Computed values

Compound & System & Functional & Remark & Mole fraction (at the temperature where the vapor pressure is 1 Torr) \\
\hline
gaseous GaC6H16NO in the saturated vapor over solid Ga2(C2H6NO)2(Et)4 (C2H6NO has SMILES NCC[O-]) & molecular crystal, space group P21/c, Z = 2 in the primitive cell, hypothetical structure based on the Al analogue & PBE0-D4//rev-vdW-DF2 & the same calculation in rev-vdW-DF2 missed its lab check on differences between like compounds; melting and decomposition are ignored; this method overstates metal-organics' vapor pressures, on average over tenfold; the molecule's bonding changes as it leaves the crystal & 0.063 \\